First-principles data

| crystal | theory | remark | result | experimental value |
|---|---|---|---|---|
| amorphous Si0.9Ge0.1O2 on GaN | r2SCAN with hybrid band edges | a learned potential made the glass | VBO (semiconductor − the insulator) 3.04 eV | - |
| a-Al₀.₆La₀.₄O₁.₅/4H-SiC stack | r2SCAN with hybrid band edges | a learned potential made the glass | VBO (semiconductor − the insulator) 2.18 eV | - |
| a-Si₀.₈Zr₀.₂O₂/GaN stack | r2SCAN with hybrid band edges | a learned potential made the glass | VBO (semiconductor − the insulator) 2.33 eV | - |
| amorphous Ca2Ta2O7 on 4H-SiC | r2SCAN with hybrid band edges | a learned potential made the glass | VBO (semiconductor − the insulator) 2.94 eV | - |
| a-Zr₀.₆Al₀.₄O₁.₈/4H-SiC stack | r2SCAN with hybrid band edges | a learned potential made the glass | VBO (semiconductor − the insulator) 2.44 eV | - |
| a-ZrO₂ with a Ba₃Au metal gate | r2SCAN with HSE06 band edges | a learned potential made the glass; doubtful | hole barrier height 4.33 eV | - |
| a-Al₀.₅Ga₀.₅O₀.₉₁N₀.₃₉/GaN stack | r2SCAN with hybrid band edges | a learned potential made the glass | VBO (semiconductor − the insulator) 0.102 eV | - |
| Au3Ir on amorphous Al2O3 | r2SCAN with HSE06 band edges | a learned potential made the glass; doubtful | hole barrier height 3.29 eV | - |
| Pt3Mg on amorphous SiO2 | r2SCAN with HSE06 band edges | a learned potential made the glass; doubtful | hole barrier height 5.21 eV | - |
| a-ZrO₂ with a Pt₃Nb metal gate | r2SCAN with HSE06 band edges | a learned potential made the glass; doubtful | hole barrier height 3.26 eV | - |
| a-SiO₂ with a PtRe metal gate | r2SCAN with HSE06 band edges | a learned potential made the glass; doubtful | hole barrier height 4.58 eV | - |
| a-HfO₂ with a Sr₃Au metal gate | r2SCAN with HSE06 band edges | a learned potential made the glass; doubtful | hole barrier height 4.61 eV | - |
| a-ZrO₂ with a Ni metal gate | r2SCAN with HSE06 band edges | a learned potential made the glass; doubtful | hole barrier height 3.61 eV | Ni on ZrO2 (cubic): Schottky barrier for holes = 3.76 eV (single crystal, (001) face, yttria-stabilised, about 0.5 monolayer Al at interface, XPS) |
| a-ZrO₂ with a Pd₃Ti metal gate | r2SCAN with HSE06 band edges | a learned potential made the glass; doubtful | hole barrier height 3.68 eV | - |
| cubic PbS(111) covered by rhombohedral Sb(0001) | r2SCAN+rVV10 with HSE06 band edges | this method failed a lab check: a barrier's change between two metals on one substrate | hole barrier height 0.331 eV | - |
| a-SiO₂ with a Ba metal gate | r2SCAN with HSE06 band edges | a learned potential made the glass; doubtful | hole barrier height 6.42 eV | - |
| Bi(0001) contact to ML BiOCl | r2SCAN+rVV10 with HSE06 band edges | this method failed a lab check: a barrier's change between two contacts, against spectra | hole barrier height 3.70 eV | - |
| a-Si₀.₆Al₀.₄O₁.₁N₀.₄₇/4H-SiC stack | r2SCAN with hybrid band edges | a learned potential made the glass | VBO (semiconductor − the insulator) 1.43 eV | - |
| cubic CsPbBr₃(100) covered by fcc Pt(100) | r2SCAN+rVV10 with HSE06 band edges | this method failed a lab check: a barrier's change between two metals on one substrate | hole barrier height 0.194 eV | - |
| a-Al₂O₃ with an AlCa metal gate | r2SCAN with HSE06 band edges | a learned potential made the glass; doubtful | hole barrier height 5.15 eV | - |
| a-HfSiO₄ with a Ba₃Al metal gate | r2SCAN with HSE06 band edges | a learned potential made the glass; doubtful | hole barrier height 5.11 eV | - |
| a-SiO₂ with a CoLa metal gate | r2SCAN with HSE06 band edges | a learned potential made the glass; doubtful | hole barrier height 6.33 eV | - |
| a-Al₂O₃ with a Pt₃Hf metal gate | r2SCAN with HSE06 band edges | a learned potential made the glass; doubtful | hole barrier height 3.48 eV | - |
| amorphous Y0.6Si0.4O1.7 on 4H-SiC | r2SCAN with hybrid band edges | a learned potential made the glass | VBO (semiconductor − the insulator) 2.44 eV | - |